DFT results

DFT (PBEsol) gives the band of the Si-H stretch of SiH bonded to two Ge and Si (one mode per cell) at the reacting site after the step Si-H* + Hf(NMe2)4 → Si-Hf(NMe2)3* + HNMe2 on H-saturated Si₀.₅Ge₀.₅(100)-(2×1) with one H per dimerized surface atom (cell covering 1.2 square nanometres) (remark: not checked against measurements; one random arrangement of the alloy; the product may have lower forms) an IR intensity per cell with the field normal to the surface of 15 km/mol. rev-vdW-DF2 gives the band of the wag of SiH2 bonded to I and O (mixed with the bend of OH bonded to Si; one mode per cell) at the reacting site after the step O-H* + SiH2I2 → O-SiH2I* + HI on α-cristobalite SiO2(101) with 4.9 single silanols per nm² (1.6 nm² cell) (remark: not checked against measurements; the product may have lower forms) an IR intensity per cell with the field normal to the surface of 63 km/mol. DFT (PBEsol) predicts that the band of the Si-Si stretch of SiH bonded to two Cl and Si (mixed with the motion of the slab's own bonds; symmetric Si-Cl stretch of Cl bonded to Si; one mode per cell) at the reacting site after the step SiH2Cl2(g) → SiHCl2* + H* (at the two atoms of one dimer (bare Si and bare Si)) on clean Si(001)-2×1 (2.4 nm² cell) (remark: not checked against measurements; the product may have lower forms; rough, from few k-points) has a per-cell infrared absorption intensity summed over x and y in the surface plane of 2.3 km/mol. rev-vdW-DF2 predicts that the band of the rock of NH2 bonded to N (mixed with the bend of NH bonded to Mo and N; one mode per cell) at the reacting site after the step N-MoF5* + N2H4 → N-MoF4(NHNH2)* + HF (earlier: MoF6 binds at N-H and loses F as HF; one surface proton had also moved) on (0001) surface of β-Si₃N₄ bearing 6.0 NH₂ and 6.0 NH per square nanometer (cell covering 1.5 square nanometres) (remark: not checked against measurements; the product may have lower forms) has an IR intensity per cell with the field normal to the surface of 15 km/mol. r2SCAN+rVV10 gives the band of the bend of OH bonded to two Al (mixed with the bend of OH bonded to two Al and Hf; the lower in wavenumber of 2 such; 3 modes per cell) at the reacting site after the step O-H* + HfI4 → O-HfI3* + HI on hydroxylated (0001) surface of α-Al₂O₃ at a bridging OH coverage of 15.3 nm⁻² (cell covering 1.4 square nanometres) (remark: not checked against measurements; the product may have lower forms) an IR intensity per cell with the field normal to the surface of 35 km/mol. r2SCAN+rVV10 predicts that the band of the bend of GeH bonded to four Ge (2 modes per cell) at the reacting site after the step GeH3* → GeH* + H2(g) (at two bonded surface atoms (Ge-GeH3 and Ge-H)) on otherwise H-covered Ge(110) (1.4 nm² cell) (remark: not checked against measurements; this method's intensities are noisy on Si and Ge, and weak ones by twofold or more; the product may have lower forms) has an IR intensity per cell with the field normal to the surface of 1.2 km/mol. r2SCAN+rVV10 predicts that the band of the antisymmetric Hf-O stretch of O bonded to three Hf (mixed with the antisymmetric Hf-O stretch of O bonded to two Hf; skeletal bend at Hf bonded to seven O; one mode per cell) at the reacting site before the step (O)2HfCl2* + H2O → (O)2HfCl(OH)* + HCl (earlier: HfCl4 binds at O-H and loses Cl as HCl, then the grafted group loses Cl as HCl to another O-H) on hydroxylated monoclinic HfO2(-111), with 2.3 terminal OH and 2.3 bridging OH per nm² (1.3 nm² cell) (remark: not checked against measurements; less sure, as it couples to atoms that were held) has an IR intensity per cell with the field normal to the surface of 21 km/mol. rev-vdW-DF2 gives the band of the rock of CH3 bonded to Si (mixed with the antisymmetric Si-C stretch of CH3 bonded to Si; the 3rd highest in wavenumber of 3 such; 2 modes per cell) at the reacting site after the step N-H* + SiMe3(NMe2) → N-SiMe3* + HNMe2 on AlN(101̄0) fully covered with Al–NH₂ and N–H groups (one adsorbate per top-layer Al or N) (cell covering 0.9 square nanometres) (remark: not checked against measurements; the product may have lower forms) an IR intensity per cell with the field normal to the surface of 0.7 km/mol. r2SCAN+rVV10 gives the band of the bend of NH bonded to N and two Ru (the higher in wavenumber of 2 such; one mode per cell) at the reacting site after the step N2H4 → NHNH2* + H* (N2H4 dissociates at a bond to H) on uncovered (0001) face of ruthenium (cell covering 1.0 square nanometres) (remark: not checked against measurements; the product may have lower forms) an IR intensity per cell with the field normal to the surface of 0.3 km/mol.